DFT results

BaAu$_2$GaGe(100) surface in P4/nmm, no. 129, d$_{slab}$ = 9.2 Å
functional: HSE12s+SOC
work function: 3.7 eV

Sc$_2$RuSn, (110)-oriented film, ≈9-Å-thick layer with the outermost Ru substituted by Fe, indices in the ordered crystal's lattice basis
functional: HSE06
remark: doubtful: the result may owe much to the strain of another method's geometry
work function: 3.9 eV

MgHfPt$_2$Sb$_2$(110) surface in I$\bar{4}$2d, no. 122, d$_{slab}$ = 6.7 Å
functional: SCAN+rVV10
work function: 4.4 eV

Zr$_2$Ta$_2$WC$_5$(100) surface in C2/m, no. 12, d$_{slab}$ = 4.6 Å
functional: HSE06
work function: 4.8 eV

Ca$_3$CuN$_2$O(110) surface in P4/mmm, no. 123, d$_{slab}$ = 9.8 Å
functional: r²SCAN+rVV10
work function: 3.4 eV

YPt$_2$Sn, (10$\bar{1}$0)-oriented film, ca. 12 Å thick
functional: PBEsol
work function: 3.9 eV

Sr$_6$RhSb$_2$(10$\bar{1}$0) surface in P$\bar{6}$2m, no. 189, d$_{slab}$ = 7.5 Å
functional: r²SCAN+SOC
work function: 2.5 eV

Pd6Ag5Bi in Cmmm, (010) surface, 12.5 Å film
functional: r2SCAN
work function: 4.6 eV

MnAg$_3$Se$_4$(100) surface in I$\bar{4}$2m, no. 121, d$_{slab}$ = 8.8 Å
functional: r²SCAN+rVV10
work function: 5.7 eV

Mg$_2$Au$_3$Bi(101) surface in P4/mmm, no. 123, d$_{slab}$ = 15.8 Å
functional: optB88-vdW
work function: 4.1 eV

Zr2ZnSi in Amm2, (010) surface, 7.6 Å film
functional: r2SCAN
work function: 3.8 eV

Pt4S3Se5, Bi substituting for Pt (site 4 of 4) in a sheet, 25% Bi
functional: PBEsol
remark: doubtful
work function: 5.1 eV

MgCu2O3 in Pmmn, (010) surface, 14.0 Å film
functional: PBEsol
work function: 5.6 eV

CaMgYZn(110) surface in P4mm, no. 99, d$_{slab}$ = 12.6 Å
functional: r²SCAN+SOC
work function: 3.2 eV

Au$_6$Cu$_5$(001) surface in Immm, no. 71, d$_{slab}$ = 17.8 Å
functional: r²SCAN+SOC
work function: 5.0 eV

WC-type hafnium monosulfide(11$\bar{2}$0) surface in P$\bar{6}$m2, no. 187, d$_{slab}$ = 6.7 Å
functional: LDA
remark: doubtful
work function: 3.9 eV